Mg2Zn5O7 in Cc was studied in DFT-HSE06, where its calculated energy gap equals 3.15 eV.